{"formula": "OH-covered a-SiO2 with 4.1 OH sites per nm²", "case": "reaction O-H* + SiHCl3 → O-SiCl3* + H2 (first ligand exchange), lateral cell size 1.45 nm²", "xc": "r2SCAN+rVV10", "remark": "this method missed its lab check on barriers; one patch of a glass that a learned potential made", "energy barrier relative to the adsorbed reactants [eV]": 1.23, "TS energy relative to isolated reactants [eV]": 0.59, "transition-state energy relative to the adsorbed products [eV]": 1.80, "largest energy rise from any state to any later state along the reaction coordinate, including product desorption [eV]": 1.23}